hybrid DFT (HSE06) predicts that CaCuBi [P4/nmm] has a near-Fermi-level density of states (DOS, window half-width ≈ 0.2 eV) of 0.048 states/eV per atom. LDA (VWN) predicts that ordered In$_{0.5}$Ga$_{0.5}$Sb [P4/mmm] (under uniaxial strain of +1% in the [110] direction) has a near-Fermi-level density of states (DOS, window half-width ≈ 0.2 eV) of 0.595 states/eV per atom and a Fermi velocity averaged over the Fermi surface of 8.623 10⁵ m/s. hybrid DFT (HSE06) gives As$_4$Te$_3$ [R$\bar{3}$m] (biaxial ε$_∥$ = -0.8%, (0001) plane) (remark: doubtful) a near-Fermi-level density of states (DOS, window half-width ≈ 0.2 eV) of 0.097 states/eV per atom. LAK gives RhCo$_3$Ag$_3$Cu [P$\bar{4}$m2] a near-Fermi-level density of states (DOS, window half-width ≈ 0.2 eV) of 0.680 states/eV per atom, a spin polarisation of the electronic states near the Fermi level of -67.21 % and a maximum local spin moment of 2.114 Bohr magnetons.